Calculated properties

Calculations on orthorhombic HgAg4 (Immm, no. 71) with r²SCAN yield a lowest zone-center optical phonon frequency (negative if imaginary) of 43.78 cm⁻¹.
Calculations on hexagonal Sn5Mg (P-62m, no. 189) (+0.75% strain applied along the [0001] axis) with r²SCAN yield a lowest zone-center optical phonon frequency (negative if imaginary) of 10.47 cm⁻¹.